DFT results

Q: What does r²SCAN give for migration of the Ir interstitial in Si2Ti in Fddd (cell setting with a < b < c)?
A: The Bader charge of Ir (at the transition state) is -1.76 e, the magnetic moment of Ir (at the transition state) is 0 μB, the relaxation volume (at the transition state) is 21.6 Å³, the shortest Ir-Si distance (at the transition state) is 2.32 Å and the shortest Ir-Ti distance (at the transition state) is 2.52 Å.

Task: estimate the r²SCAN result for an O atom (bonded to 1 In and 3 Ga; 3.43 Å from the defect) at an O vacancy (charge +2; the missing O was bonded to 1 In and 2 Ga; nearest metals Ga at 2.0 Å, Ga at 2.3 Å, In at 2.5 Å, Ga at 2.9 Å and Ga at 3.1 Å) in non-crystalline In-Ga oxide of metal composition In:Ga = 1:2 (remark: not checked against measurements; a learned potential made the glass; without the cell's charged background, about 0.2 eV higher per unit of positive charge; with the core hole its sign may differ).
Answer: initial-state O 1s binding-energy shift (relative to its element's mean in the defect-free film) 0.37 eV and initial-state O 1s binding-energy shift (relative to the same atom without the defect) 0.20 eV

Q: What does r2SCAN molecular dynamics give for a recoiling Al atom in AlSb in F-43m (bonded to 4 Sb, 144-atom cell at 0 K, kicked along [1 1 0.17], 28° from pointing at a bonded neighbour, on a line that passes 0.5 Å from the Al atom 4.3 Å ahead, one trajectory after a recoil of 15.7 eV)?
A: The kinetic energy of the struck atom (at 404.86 fs) is 0.06 eV, the kinetic energy of the struck atom (at 609.39 fs) is 0.63 eV, the kinetic energy of the struck atom (at 914.48 fs) is 0.06 eV and the kinetic energy of the struck atom (at 1365.79 fs) is 0.02 eV.

Task: estimate the r2SCAN+rVV10 result for the reaction O-ZnCl* + H2O → O-Zn(OH)* + HCl (co-reactant's ligand exchange; following O-H* + ZnCl2 → O-ZnCl* + HCl; the grafted Zn is bonded to one O and one OH of the surface) on hydroxylated wurtzite ZnO(0001) facet with bridging OH groups at a density of 5.6 per square nanometre (1.08 nm² supercell) (remark: other bonds change too; the polar slab has an unscreened field; the reference surface relaxed to a lower form; the surface rearranged as it relaxed).
Answer: highest occupied level of the slab (after the step, with any gaseous product gone, relative to vacuum) -5.40 eV, lowest unoccupied level of the slab (after the step, with any gaseous product gone, relative to vacuum) -3.86 eV and change in the cell's outward dipole (after the step, with any gaseous product gone, from the surface before the step) 0.27 e Å

Task: estimate the r²SCAN result for fcc Cu Σ9 (114)[1-10] symmetrical tilt grain boundary with Ta impurity (one solute per 1.08 nm² of boundary area) (remark: not checked against measurements).
Answer: free-surface segregation energy from a substitutional site in bulk Cu (negative if bound) (solute at its most stable site on either fracture surface) -0.21 eV

Q: What does r2SCAN on HSE06 geometries give for La on Zr's site next to interstitial H in monoclinic ZrO2 in P21/c (charge -1, spin 1/2, about C1 symmetry) (remark: this charge is never the stable one)?
A: The net spin on all the H atoms is 0.02 electrons, the net spin on all the La atoms is 0.01 electrons, the net spin on all the O atoms is 0.32 electrons and the net spin on all the Zr atoms is 0.66 electrons.

Q: What does r²SCAN give for diffusion of the interstitial O along the coherent interface of C54 TiSi2(001) with O-terminated α-quartz SiO2(0001) (1:1 surface cell match, 0.1° rotation, SiO2 strained by -2.9% and -3.4%, a < b < c setting) (remark: this method missed its lab check; an idealized interface)?
A: The migration barrier (along [110]) is 1.76 eV, the migration barrier (in the plane, perpendicular to [110]) is 1.76 eV, the migration barrier in the easiest direction minus the bulk's is 1.30 eV and the migration barrier in the easiest direction minus the bulk's, plus the segregation energy is -1.60 eV.

Q: What does optB88-vdW on rev-vdW-DF2 geometries give for an ordered monolayer of the amine C10H6F17N (R-NH2 → RNH2*, R = 1H,1H,2H,2H-perfluorodecyl) on unmodified ruthenium (0001) (1-molecule cell, 2.27 molecules/nm²) (remark: this kind of calculation missed its lab check; such changes were mostly too negative; noisy by about 0.05 eV)?
A: The change in work function on coating is -1.07 eV.

Q: What does rev-vdW-DF2//r2SCAN+rVV10 give for the etch reaction AlF3(s) + iPrOH(g) → AlF2(OiPr)(g) + HF(g) of AlF3 bulk phase in R-3c (remark: only r2SCAN+rVV10 has a lab check's verdict)?
A: The overall reaction energy per atom removed is 3.28 eV.

Task: estimate the LC-ωPBE-D3(BJ)/SMD//B3LYP-D4 result for the aqueous cleavage of the Si-Si bond of SiF-Si at a corner of a ten-atom cage cut from silicon and capped with H, as on a (111) face (a cluster model of silicon) by acid hydrolysis with H3O⁺ (1 M etchant, 3 more waters treated explicitly, direct channel with no intermediate adduct, distinct from the lowest-lying path found) (remark: this method missed its lab check; a structure keeps a stray imaginary mode; probably too high, as the hydronium must stay beside the bond).
Answer: Gibbs energy barrier at 25 °C (largest rise from the reactants or any minimum reached first) 183.1 kJ/mol

Q: What does r2SCAN+rVV10 give for the etch step COF2(g) → COF (on 1 P) + F (on 1 Ga) (COF2 breaking its C-F bond) on GaP (110) surface, no adsorbates (1.25 nm² surface cell) (remark: the saddle covers only a later part of the step)?
A: The zero-point correction to the transition-state energy (relative to the separated reactants) is -0.02 eV.

Task: estimate the DFT-LDA result for layered La-doped Pca2₁ HfO2, La on 12.5% of cation sites filling adjacent cation planes ⊥ b in turn, with compensating vacancies on 3.12% of O sites (stress-free Hf28La4O62 supercell, lowest-barrier unconstrained polarization reversal pathway found in 32 f.u.) (remark: not checked against measurements).
Answer: switching barrier 52.2 meV per formula unit

Q: What does r2SCAN on r2SCAN+rVV10 geometries give for the reaction Si-CH3 + CH3OH → Si-OCH3 + CH4 of one molecule with one Si-CH3 bond in amorphous organosilicate dielectric (SiCOH) containing one -CH3 group per silicon atom (simulated as Si22C22O33H66) (attack on Si bonded to 3 O and 1 C, cleaving one typical 1.84 Å bond to C that carries 3 H and 1 Si, at 110°, 111° and 112° to that bond) (remark: not checked against measurements; the glass is a bond-switching model)?
A: The energy of the molecule beside the bond before it reacts (relative to the free gas and the empty glass) is 0.26 eV.

Task: estimate the ωB97M-V/SMD//B3LYP-D4 result for the intermediate in the aqueous oxidation of the Ge-Ge bond of Ge(OH)3-GeH3 (a cluster model of germanium) by H2O2 with HF (3 further explicit waters, etchant at 1 mol/L, its parts already together, multistep oxidation; at this point: with the bond broken and nothing in its place).
Answer: intrinsic atomic orbital charge on the central Ge 0.89 e and intrinsic atomic orbital charge on the leaving Ge 0.83 e

Task: estimate the PBE0-D3(BJ)/SMD//B3LYP-D4 result for hydrolytic Ti–N bond cleavage with H3O⁺ in acidic aqueous solution (oxidised titanium nitride surface modelled as a TiF3-NHTi(OH)3 cluster) (3 additional explicit water molecules, 1 M etchant, hydrolysis) (remark: this method missed its lab check; the metal has fewer neighbors than in many solids, so may react far more easily than its film; the metal may hold too few waters; ωB97M-V's barriers on metals are below measured ones; forms with a further bridge, which can be much lower, were left out).
Answer: Gibbs energy barrier at 25 °C (largest rise from the reactants or any minimum reached first) 37.3 kJ/mol and log10 of the Eyring rate per bond in s⁻¹ (25 °C, 1 mol/L of etchant) 6.3

Task: estimate the LAK on r2SCAN geometries result for a Ga atom (with a share of the trapped electrons; neighbours O at 1.88, 1.90 and 1.90 Å; nearest metal Ga at 2.39 Å; 1.27 Å from the defect) at an O vacancy with one H 3.7 Å away (charge -1; as H on metal; the missing O was bonded to 1 Ga and 3 Zn; the metals nearest to the vacant site are Ga at 1.3 Å, Ga at 1.7 Å, Zn at 2.3 Å, Zn at 3.3 Å and Zn at 3.4 Å) in In-Ga-Zn oxide (amorphous, 1:3:6 metal atomic ratio) (remark: such values missed their lab check; a learned potential made the glass; metals trap two of the electrons, and in HSE06 such forms are almost never as stable as charge +1).
Answer: quadrupole coupling C_Q of ⁷¹Ga -20.9 MHz and field-gradient asymmetry η 0.49

Q: What does r²SCAN give for Ir diffusion via vacancies in CW2 in P-31m (replacing tungsten, with a tungsten-site vacancy as its partner) (remark: not checked against measurements)?
A: The solute-vacancy binding energy (positive if they attract) is 0.48 eV.

Q: What does ωB97M-V//r2SCAN+rVV10 give for the reaction Co(NH3)* + 2 Cl* → CoCl2(NH3)(g) at the added Co atom (originally bonded to 4 Cl) on CoCl2(10-14) with an extra CoCl2 formula unit (1.49 nm² surface cell) (remark: not checked against measurements)?
A: The desorption energy of the etch product is 1.92 eV.

Q: What does r²SCAN give for Se at the coincidence interface of Cu(111) with bcc Ta(110) (substituting on the most compressed Cu site, one solute atom per 0.78 nm², matched at 14:10 surface cells, rotated by 10.2°, Ta strained by 3.1% and -2.7%) (remark: not checked against measurements; an idealized interface, with no sites tried inside the Ta)?
A: The segregation energy from a substitutional site in bulk Cu (negative if bound) is 0.01 eV.

Q: What does DD-PBE0 give for one F atom replacing one O atom in amorphous In-Ga-Zn oxide (In:Ga:Zn atomic ratio 2:1:1) (at an O position whose bonds measured 1.99 and 2.02 Å to Zn and 2.15 and 2.17 Å to In before the defect was created) (remark: a learned potential made the glass; not checked against measurements; one site in one model)?
A: The Fermi level, counted upwards from the conduction band minimum, at which the ion takes two electrons and parts into a neutral O vacancy and a distant ion (charge +1) is 0.38 eV.

Task: estimate the rev-vdW-DF2 result for the band of the C-H stretch of CH2 bonded to two C (the lower in wavenumber of 2 such; one mode per cell) at the reacting site after the step Ru(chd)(CO)3 → Ru(chd)(CO)2* + CO (chd = 1,3-cyclohexadiene) on NH2/NH-terminated β-Si3N4(0001) (6.0 NH2 nm⁻², 6.0 NH nm⁻²) (cell area 1.5 nm²) (remark: not checked against measurements; the product may have lower forms).
Answer: infrared intensity (per cell, field normal to the surface) 0.6 km/mol

Q: What does HSE give for a defect pair of a Mg atom occupying an Al lattice site and a Mg atom occupying an Al lattice site in corundum (Al2O3) (most stable geometry for each charge state) (remark: the supercell may bias an open shell's anisotropy; not checked against measurements)?
A: The slope of the formation energy with tensile biaxial strain in the (001) plane (charge 0) is -264 meV/%, the slope of the formation energy with tensile strain under uniaxial stress along [100] (charge 0, minimum over orientations) is -112 meV/% and the slope of the formation energy with tensile strain under uniaxial stress along [100] (charge 0, maximum over orientations) is -59 meV/%.

Q: What does GGA-PBEsol give for the band of the rock of CH3 bonded to Si (the 2nd highest in wavenumber of 3 such; one mode per cell) at the reacting site after the step O-H* + SiMe3(OEt) → O-SiMe2(OEt)* + CH4 on α-cristobalite SiO2(101) surface with 4.9 single silanol groups per nm² (cell area 1.6 nm²) (remark: such values missed their lab check in r2SCAN+rVV10; the product may have lower forms)?
A: The harmonic wavenumber is 702 cm-1.

Q: What does r²SCAN give for an O atom (bonded to 1 In and 3 Zn; to 4 Zn without the defect; 3.04 Å from the defect) at an O vacancy holding two H (charge 0; as two H on metals; the missing O was bonded to 1 Ga and 3 Zn; nearest metals Zn at 1.9 Å, Zn at 2.0 Å, Zn at 2.5 Å, Ga at 3.2 Å and Zn at 3.3 Å) in amorphous In-Ga-Zn oxide (In:Ga:Zn = 2:1:3) (remark: not checked against measurements; a learned potential made the glass; with the core hole its sign may differ)?
A: The initial-state O 1s binding-energy shift (relative to its element's mean in the defect-free film) is -0.42 eV and the initial-state O 1s binding-energy shift (relative to the same atom without the defect) is -0.21 eV.

Task: estimate the HSE result for a Mn atom occupying an Al lattice site in Al3InP4 in P-43m (alloy with ordered site occupancies) (remark: this method missed its lab check on levels).
Answer: zero phonon line (electron capture at charge 0) 1.87 eV, relaxation energy (electron capture at charge 0) 0.23 eV, mean phonon energy (electron capture at charge 0) 36 meV, lower bound on the Huang Rhys factor (electron capture at charge 0) 6.2, classical barrier to nonradiative capture (electron capture at charge 0) 2.97 eV and emission peak if radiative (electron capture at charge 0) 1.64 eV

Task: estimate the r²SCAN result for a defect pair of the O vacancy and a Li atom occupying a Ga lattice site in β-Ga2O3 (net charge 0, O and Ga sites with O–Ga bond lengths of 1.84–1.94 Å (×3) and 1.84–1.87 Å (×4) respectively) (remark: such values missed their lab check).
Answer: initial-state O 1s binding-energy shift from the perfect crystal (mean over 2 atoms 2.1 Å from the defect's centre) -1.37 eV, initial-state O 1s binding-energy shift from the perfect crystal (one atom 2.4 Å from the defect's centre) -1.13 eV, initial-state O 1s binding-energy shift from the perfect crystal (mean over 2 atoms 3.1 Å from the defect's centre) 0.36 eV, initial-state O 1s binding-energy shift from the perfect crystal (one atom 3.6 Å from the defect's centre) 0.68 eV, initial-state O 1s binding-energy shift from the perfect crystal (mean over 2 atoms 3.7 Å from the defect's centre) 0.32 eV and initial-state O 1s binding-energy shift from the perfect crystal (one atom 3.9 Å from the defect's centre) -0.17 eV

Task: estimate the HSE06 on r2SCAN geometries result for a Ga atom (bonded to 4 O; 3.67 Å from the defect) at an O vacancy holding one H (charge +1; as H on metal; the missing O was bonded to 2 Ga and 1 Zn; nearest metals Ga at 1.8 Å, Ga at 1.9 Å, Zn at 2.2 Å, Ga at 2.9 Å and Zn at 3.4 Å) in In-Ga-Zn oxide (amorphous, 1:3:2 metal atomic ratio) (remark: such values missed their lab check; a learned potential made the glass).
Answer: quadrupole coupling C_Q of ⁷¹Ga 11.2 MHz

Q: What does PBE0-D3(BJ)//ωB97X-D3(BJ) give for the exchange reaction TaBr5(g) + SiH2I2(g) → TaBr4I(g) + SiH2BrI(g) (remark: not checked against measurements)?
A: The activation enthalpy at 298 K (from separated reactants, singlet path) is 52.6 kJ/mol.

Task: estimate the PBEsol on r2SCAN geometries result for one impact of a neutral 50 eV Ar atom on bare Mo(110) (incident along the normal, on a line that passes 0.87 Å from Mo at the top and 0.84 Å from Mo 2.1 Å below the top, slab at 0 K) (remark: not checked against measurements; one trajectory, not a mean).
Answer: lasting energy change (of the relaxed slab and whatever left it, at rest, over the untouched slab and the free projectile) 3.05 eV

Q: What does r²SCAN give for Sn at the coincidence interface of Ru(0001) with bcc Ta(110) (one solute atom per 0.76 nm², matched at 6:5 surface cells, rotated by 19.5°, Ta strained by 0.2% and -1.8%) (remark: not checked against measurements; an idealized interface, with no sites tried inside the Ta)?
A: The segregation energy from a substitutional site in bulk Ru (negative if bound) (most stable site) is -0.41 eV.

Task: estimate the r²SCAN result for CoSi in P2_13 (B20 structure, (001)[010] shear, other stresses relaxed).
Answer: strain normal to the plane (at 16.4% shear strain) 2.2 %, strain normal to the plane (at 17.5% shear strain) 2.5 % and strain normal to the plane (at 21% shear strain) 3.7 %

Q: What does DFT-LDA give for h-BN-like AlN with 8.33% Fe substitution on the cation sublattice, layers constrained to be planar (fully relaxed Al44Fe4N48 supercell, one special quasi-random structure) (remark: not checked against measurements; a structure wasn't relaxed in its final electronic state)?
A: The energy relative to the wurtzite phase is 138.8 meV per formula unit.